## Sc$_8$Sn$_4$TeSe$_3$ [R-3m, no. 166]
r²SCAN+SOC results
E$_{form}$: -1.18 eV/atom

## SbCl5 [P21/c], at 4 GPa
r²SCAN+D4 results
remark: doubtful
electron band mass: 2.14 mₑ

## Ga2Al5Bi7 [R3m], on the lattice of Ga2Al5Sb7
HSE06 results
calculated direct band gap: 0.229 eV

## Sc$_2$GeCl$_2$ [R-3m, no. 166]
vdW-DF-C09 results
atomic volume: 21.5 Å³ per atom

## Hg$_2$Ge$_2$PAs$_3$ [C2, no. 5], +1% equibiaxial strain in (001)
PET-OMat-S (machine-learned potential) results
elastic strain energy: 1.706 meV/atom
average in-plane normal stress (+ tensile, − compressive): 1.028 GPa

## SrCaZnP$_2$ [Cmc2$_1$, no. 36], -2% equibiaxial strain in (001)
PBEsol+D3(BJ) results
calculated energy gap: 0.82 eV

## Mg$_2$Zn$_2$SSe$_3$ [P-42$_1$m, no. 113]
LDA results
E$_{form}$: -1.00 eV/atom

## Ni$_3$Ag$_6$Sn$_2$Bi [P3m1, no. 156]
r²SCAN+rVV10 results
atomic volume: 17.2 Å³ per atom

## KLiCrO$_4$ [I-4, no. 82], +2% biaxial strain in (001), no Poisson relaxation
PBEsol results
elastic strain energy: 1.934 meV/atom
average in-plane normal stress (+ tensile, − compressive): 1.130 GPa

## wurtzite GeC [P6$_3$mc, no. 186], -1.5% equibiaxial strain in (0001)
PBEsol results
remark: without LO-TO splitting
highest phonon wavenumber at q = 0 (without LO–TO splitting): 767 cm⁻¹

## La$_2$STeH$_2$ [P-3m1, no. 164]
r2SCAN results
calculated direct band gap: 2.089 eV

## Ag$_2$CdSiSe$_3$Te [Cm, no. 8], at 1.5 GPa
r²SCAN0 results
calculated direct band gap: 2.189 eV